Computed values

## gas-phase reaction NbO(NMe2)3 → Nb(O)H(NMe2)2 + MeN=CH2
ωB97M-V//PBE0-D3(BJ) results
remark: not checked against measurements
298 K reaction enthalpy: 179.6 kJ mol⁻¹
ΔG_rxn at 298 K and 1 bar: 127 kJ mol⁻¹
ΔG_rxn at 500 K and 1 bar: 89 kJ mol⁻¹
ΔG_rxn at 700 K and 1 bar: 52 kJ mol⁻¹

## ligand-exchange pathway from RuOF4 + Al(CH3)3 to RuO(CH3)F3 + Al(CH3)2F in the gas phase
PW6B95-D3(BJ)//ωB97X-D3(BJ) results
remark: not checked against measurements
ΔH_r(T = 298 K): -240.6 kJ mol⁻¹

## gas-phase abstraction Ir(MeCp)(cod) + OH → Ir(cyclo[C(CH2)CHCHCHCH])(cod) + H2O, cod: 1,5-cyclooctadiene
r2SCAN-D4//ωB97X-D3(BJ) results
remark: the same calculation in ωB97M-V missed its lab check on transition metals' reaction enthalpies
ΔH_r(T = 298 K): -119.2 kJ mol⁻¹

## gas-phase reaction vtms → Si(CH3)2(CHCH2) + CH3, vtms: vinyltrimethylsilane, SiC5H12
rev-vdW-DF2//PBE0-D3(BJ) results
ΔH_r(T = 298 K): 358.0 kJ mol⁻¹